First-principles data

formula  space group  system  lab value  method  result
orthorhombic GeSe2S  P2_12_12_1  -  -  r2SCAN  mass per unit volume 3.88 g cm⁻³; cohesive energy Ec 3.18 eV per atom
La3Nb2Ge2  Cmcm  -  -  r2SCAN  mass per unit volume 6.69 g cm⁻³; energy relative to the most stable decomposition products 168 meV per atom; cohesive energy Ec 5.11 eV per atom; density of states at the Fermi level 0.71 per eV per atom
B1 cerium mononitride  -  -  density = 8.09 g/cm³ (cubic, theoretical density), cohesive energy = 293 kcal/mol, or 6.35 eV per atom (six-coordinate structure)  r2SCAN  mass per unit volume 7.81 g cm⁻³; energy relative to the most stable decomposition products -163 meV per atom; cohesive energy Ec 6.08 eV per atom; density of states at the Fermi level 0.88 per eV per atom
NdPd3H4  C2  -  -  r²SCAN+rVV10  mass per unit volume 9.00 g cm⁻³; energy relative to the most stable decomposition products 13 meV per atom; density of states at the Fermi level 0.12 per eV per atom
trigonal PdHfO4  P-3m1  -  -  r2SCAN  mass per unit volume 7.77 g cm⁻³; energy relative to the most stable decomposition products 173 meV per atom; cohesive energy Ec 5.59 eV per atom
orthorhombic FePdSi  Pnma  spin polarization neglected  -  r2SCAN  mass per unit volume 8.48 g cm⁻³; cohesive energy Ec 4.63 eV per atom; density of states at the Fermi level 0.674 per eV per atom
rhombohedral Sr4S3  R-3m  -  -  r2SCAN  mass per unit volume 3.34 g cm⁻³; energy relative to the most stable decomposition products 11 meV per atom; cohesive energy Ec 4.39 eV per atom; density of states at the Fermi level 0.11 per eV per atom
rhombohedral Hg3Se2  R-3m  -  -  r²SCAN+rVV10  mass per unit volume 9.80 g cm⁻³; energy relative to the most stable decomposition products 91 meV per atom; cohesive energy Ec 1.62 eV per atom; density of states at the Fermi level 0.23 per eV per atom
orthorhombic K3TiMnFeAs4  Aem2  -  -  r²SCAN+rVV10  mass per unit volume 3.43 g cm⁻³; energy relative to the most stable decomposition products 147 meV per atom; cohesive energy Ec 3.36 eV per atom; density of states at the Fermi level 0.07 per eV per atom
monoclinic In3WN5  P2_1  -  -  r2SCAN  mass per unit volume 6.66 g cm⁻³; energy relative to the most stable decomposition products 83 meV per atom; cohesive energy Ec 4.49 eV per atom
rhombohedral cadmium phosphide (Cd3P2)  R-3  -  Cd3P2 (P42/nmc): density = 5.6 g/cm³ (300 K, X-ray)  r2SCAN  mass per unit volume 5.55 g cm⁻³; energy relative to the most stable decomposition products 74 meV per atom; cohesive energy Ec 2.08 eV per atom
Ag2SiO5  P2  -  -  r2SCAN  mass per unit volume 4.51 g cm⁻³; energy relative to the most stable decomposition products 68 meV per atom; cohesive energy Ec 4.22 eV per atom; density of states at the Fermi level 0.14 per eV per atom
monoclinic Hf4S5  Cm  -  -  r²SCAN+rVV10  mass per unit volume 8.80 g cm⁻³; energy relative to the most stable decomposition products 2 meV per atom; cohesive energy Ec 6.45 eV per atom; density of states at the Fermi level 0.20 per eV per atom
K2GeO2S  Cmcm  -  -  r²SCAN+rVV10  mass per unit volume 3.31 g cm⁻³; cohesive energy Ec 4.15 eV per atom
triclinic AlGe4  P-1  -  -  r2SCAN  mass per unit volume 4.79 g cm⁻³; energy relative to the most stable decomposition products 62 meV per atom; cohesive energy Ec 3.76 eV per atom; density of states at the Fermi level 0.14 per eV per atom
Y2ZrTe5  C2/m  -  -  r²SCAN+rVV10  mass per unit volume 5.49 g cm⁻³; cohesive energy Ec 4.79 eV per atom
triclinic HgTeS3  P-1  -  -  r2SCAN  mass per unit volume 5.35 g cm⁻³; cohesive energy Ec 2.35 eV per atom
monoclinic LaYIrO5  C2/m  -  -  r2SCAN  mass per unit volume 7.19 g cm⁻³; energy relative to the most stable decomposition products 57 meV per atom; cohesive energy Ec 6.37 eV per atom; density of states at the Fermi level 0.07 per eV per atom
cubic Rb2La6SnGeTe6  Fm-3m  -  -  r²SCAN+rVV10  mass per unit volume 5.73 g cm⁻³; cohesive energy Ec 4.60 eV per atom; density of states at the Fermi level 0.054 per eV per atom
hexagonal TaWMn3Ge  P6_3mc  -  -  r2SCAN  mass per unit volume 12.35 g cm⁻³; energy relative to the most stable decomposition products 75 meV per atom; cohesive energy Ec 5.01 eV per atom; density of states at the Fermi level 0.69 per eV per atom
triclinic Ba3Zn3N4  P-1  -  -  r2SCAN  mass per unit volume 4.71 g cm⁻³; energy relative to the most stable decomposition products 174 meV per atom; cohesive energy Ec 3.34 eV per atom
triclinic Ca3TiOS4  P-1  -  -  r2SCAN  mass per unit volume 2.82 g cm⁻³; energy relative to the most stable decomposition products 62 meV per atom; cohesive energy Ec 5.23 eV per atom
tetragonal MnCoAl2  P4/mmm  -  -  r2SCAN  mass per unit volume 5.63 g cm⁻³; energy relative to the most stable decomposition products 20 meV per atom; cohesive energy Ec 4.19 eV per atom; density of states at the Fermi level 0.33 per eV per atom
rhombohedral PtSe  R-3m  -  -  r2SCAN  mass per unit volume 11.23 g cm⁻³; energy relative to the most stable decomposition products 64 meV per atom; cohesive energy Ec 4.44 eV per atom; density of states at the Fermi level 0.51 per eV per atom